[r²SCAN] GaMn2TiC2 (space group P63/mmc): maximum zone-center phonon frequency without the nonanalytic correction = 631 cm-1
[r²SCAN] NiCo6Ti2Si3 (space group P-3m1): maximum zone-center phonon frequency without the nonanalytic correction = 349 cm-1
[r²SCAN] TiMn2 (space group P63/mmc): maximum zone-center phonon frequency without the nonanalytic correction = 373 cm-1
[r²SCAN] TiFeLaSrSiN3 (space group P4/nmm): maximum zone-center phonon frequency without the nonanalytic correction = 791 cm-1